First-principles data

Crystal; Case; Theory; Remark; ¹⁷O NMR quadrupolar coupling parameter C_Q [MHz]
non-crystalline InGaZnO4 formed by cooling at 3 kelvin per picosecond; "O atom (bonded to 1 In, 1 Ga and 2 Zn; 3.02 Å from the defect) at interstitial H (charge -1; as H on metal; nearest metals Zn at 1.6 Å, Ga at 2.0 Å, Zn at 2.2 Å, Zn at 2.8 Å and Ga at 2.9 Å)"; LAK on r2SCAN geometries; "such values missed their lab check; a learned potential made the glass; usually not the lowest form at this charge"; 1.57